initially bare Cu(110), then modified (added Cl: 8.4 per nm²), recoil ejection of CuCl from the surface, kick along the outward normal to the group CuCl as a whole with ligands that it shared with its neighbours, which has 7 Cu-Cu, 1 Cu-Cl and 2 Cl-Cu bonds to the surface and whose Cu lies 1.82 Å below the highest atom, 0.72 nm² cell at 0 K, one trajectory after a recoil of 5.587 eV | r²SCAN molecular dynamics | outward z-displacement of CuCl at time 16.34 fs: 0.53 Å | outward z-displacement of CuCl at time 33.98 fs: 1.04 Å | outward z-displacement of CuCl at time 51.83 fs: 1.52 Å | outward z-displacement of CuCl at time 71.16 fs: 2.01 Å | outward z-displacement of CuCl at time 91.88 fs: 2.51 Å | outward z-displacement of CuCl at time 114.77 fs: 3.01 Å